orthorhombic Si2GeSn (Pmm2, orthorhombic), (001) plane strained biaxially by +1%
functional: GFN1-xTB (tight binding)
lowest optical-branch frequency at the BZ center (negative for an imaginary mode): 59.75 cm^-1

orthorhombic MnCrTe2 (Pmma, orthorhombic), optimized starting from Pmc2_1
functional: r2SCAN
remark: doubtful: it relaxed to a cell whose proportions differ from the given one's by over 8%
formation energy per atom: -0.43 eV/atom